According to LDA, the CoPdSi₂ (001) surface (P2₁, monoclinic) (9.2 Å thick) has a density of states within about 0.2 eV of the Fermi energy of 0.562 states/eV per atom. According to PBEsol+SOC, the TaNb₂C₃ (001) surface (I4/mmm, tetragonal) (6.7 Å thick) has a density of states within about 0.2 eV of the Fermi energy of 0.381 states/eV per atom. According to r2SCAN, Pt2NiCd (C2/m) has a density of states within about 0.2 eV of the Fermi energy of 0.951 states/eV per atom and an average v_F of 3.425 10⁵ m/s. At the RPBE level, NiFe (P6̄m2, hexagonal) shows a density of states within about 0.2 eV of the Fermi energy of 0.789 states/eV per atom, an average v_F of 3.586 10⁵ m/s, a spin polarisation near the Fermi level of -55.17 % and a maximum site-projected spin moment of 2.510 μ_B. Experiment gives Fe0.5Ni0.5 (alloy, Fm-3m) an ordered moment of 2.54 μB (single crystal, for Fe, 300 K, disordered, neutron scattering). According to LDA, the In₂PAs (112̄0) surface (R3̄m, rhombohedral) (9.8 Å thick) has a density of states within about 0.2 eV of the Fermi energy of 0.557 states/eV per atom. According to PBE, the FeNi₃B₂ (110) surface (Fmm2, orthorhombic) (3.6 Å thick) has a density of states within about 0.2 eV of the Fermi energy of 0.830 states/eV per atom, a spin polarisation near the Fermi level of -45.00 % and a maximum site-projected spin moment of 2.508 μ_B. At the PBE level, the LiZn (110) surface (Pm3̄m, cubic) (4.3 Å thick) shows a density of states within about 0.2 eV of the Fermi energy of 0.564 states/eV per atom. According to PBEsol, Nb2Mo3 (I4/mmm) has a density of states within about 0.2 eV of the Fermi energy of 0.531 states/eV per atom. At the r²SCAN+D3(BJ)-ATM level, an atomically thin sheet of 2H-TaS₂ (3-layer slab) shows a density of states within about 0.2 eV of the Fermi energy of 0.728 states/eV per atom. At the PBE level, the Ag₂Cd (001) surface (Immm, orthorhombic) (13.5 Å thick) shows a density of states within about 0.2 eV of the Fermi energy of 0.307 states/eV per atom. According to MS2, the hexagonal TaSi₂ (0001) surface (10.9 Å thick) has a density of states within about 0.2 eV of the Fermi energy of 0.686 states/eV per atom. At the LDA level, the Ni₃Cd₂Sn₂ (110) surface (C2/m, monoclinic) (7.7 Å thick) shows a density of states within about 0.2 eV of the Fermi energy of 0.631 states/eV per atom.